First-principles data

When NbMo3C4 (space group Fmm2) is calculated with PET-OMat-S (machine-learned potential), the Hill shear modulus is 202.6 GPa, the Young's modulus (Voigt–Reuss–Hill average) is 502.5 GPa, the ν (Hill average) is 0.240, the vL (polycrystal) is 8.451 km/s, the polycrystalline transverse sound velocity is 4.941 km/s and the Debye temperature (elastic) is 739.6 K.

We ran GGA-PBEsol on Br6 Sn1 Zn1 (space group R-3) and found that its Hill shear modulus is 14.16 GPa, its Young's modulus (Voigt–Reuss–Hill average) is 35.80 GPa, its C11 is 37.61 GPa, its C12 is 11.50 GPa and its C13 is 19.96 GPa.

We ran MACE-MPA-0 (machine-learned potential) on Cu2 Ga1 Mg1 (space group I-4m2) and found that its Hill shear modulus is 24.36 GPa, its Young's modulus (Voigt–Reuss–Hill average) is 66.53 GPa, its C11 is 99.69 GPa, its C12 is 88.30 GPa, its C13 is 64.53 GPa and its C33 is 110.1 GPa.

We ran PET-OMat-S (machine-learned potential) on Ag4 Cu5 Ru1 (space group P3m1) and found that its Hill shear modulus is 36.92 GPa, its Young's modulus (Voigt–Reuss–Hill average) is 100.9 GPa, its C11 is 194.8 GPa, its C12 is 118.3 GPa, its C13 is 81.28 GPa and its C33 is 187.9 GPa.

We ran PET-OMat-S (machine-learned potential) on Pb1 Se5 Sn4 (space group I4/m) and found that its Hill shear modulus is 22.05 GPa, its Young's modulus (Voigt–Reuss–Hill average) is 57.11 GPa, its ν (Hill average) is 0.295, its vL (polycrystal) is 3.462 km/s, its polycrystalline transverse sound velocity is 1.867 km/s and its Debye temperature (elastic) is 203.7 K.

We ran EAM (force field) on Mg1 Pt2 (space group Fd-3m) and found that its Hill shear modulus is 51.39 GPa, its Young's modulus (Voigt–Reuss–Hill average) is 139.7 GPa, its C11 is 236.9 GPa, its C12 is 129.5 GPa, its C44 is 49.90 GPa and its ν (Hill average) is 0.359.

We ran SevenNet-0 (machine-learned potential) on Cd3 Hg1 S5 Zn1 (space group R3m) and found that its Hill shear modulus is 15.38 GPa, its Young's modulus (Voigt–Reuss–Hill average) is 42.18 GPa, its C11 is 78.79 GPa, its C12 is 43.94 GPa, its C13 is 38.44 GPa and its C33 is 92.95 GPa.

When As1 C2 Pb1 V4 (space group P-6m2) (in the unit cell of V4GaC2As) is calculated with PET-OMat-S (machine-learned potential), the Hill shear modulus is 116.0 GPa, the Young's modulus (Voigt–Reuss–Hill average) is 299.0 GPa, the C11 is 383.1 GPa, the C12 is 160.6 GPa, the C13 is 165.7 GPa and the C33 is 373.8 GPa.

We ran r²SCAN on Al1 Cr2 In1 O8 (space group P-3m1) (in the unit cell of ScInCr2O8) and found that its Hill shear modulus is 19.67 GPa, its Young's modulus (Voigt–Reuss–Hill average) is 47.08 GPa, its C11 is 115.2 GPa, its C12 is 34.51 GPa and its C13 is 3.21 GPa.

When Ba1 O6 Rh1 S1 (space group P312) is calculated with MACE-MPA-0 (machine-learned potential), the Hill shear modulus is 42.42 GPa, the Young's modulus (Voigt–Reuss–Hill average) is 112.0 GPa, the C11 is 211.8 GPa, the C12 is 97.29 GPa, the C13 is 53.62 GPa and the C33 is 140.2 GPa.

When Co3 Cu2 Pt2 (space group C2/m) is calculated with MACE-MPA-0 (machine-learned potential), the Hill shear modulus is 63.29 GPa, the Young's modulus (Voigt–Reuss–Hill average) is 170.0 GPa, the ν (Hill average) is 0.343, the vL (polycrystal) is 4.543 km/s, the polycrystalline transverse sound velocity is 2.221 km/s and the Debye temperature (elastic) is 317.2 K.

We ran PET-OMat-S (machine-learned potential) on Al1 Co2 Ga1 Mn2 Ti2 (space group P-4m2) and found that its Hill shear modulus is 82.97 GPa, its Young's modulus (Voigt–Reuss–Hill average) is 214.0 GPa, its C11 is 286.8 GPa, its C12 is 96.63 GPa, its C13 is 125.1 GPa and its C33 is 260.9 GPa.